Computed values

With r2SCAN+D3(BJ), we obtain for orthorhombic SnH3Cl (No. 36) a mh* (harmonic average over directions) of 1.593 m_0.

Calculations on cubic CsBaH3 (No. 221) with DFT (PBEsol) yield a mh* (harmonic average over directions) of 0.668 m_0, a Voigt–Reuss–Hill shear modulus of 9.88 GPa, an isotropic Young's modulus in the Voigt–Reuss–Hill (VRH) scheme of 24.85 GPa, an elastic tensor component C11 of 40.70 GPa and an elastic tensor component C12 of 5.27 GPa.